DFT results

NiPdO2 (01-12) (space group R-3m, #166) by r2SCAN meta-GGA → surface formation energy 0.94 J/m2
ZnGaAlO4 (space group P4122, #91) by r2SCAN meta-GGA → formation energy per atom -2.45 eV atom⁻¹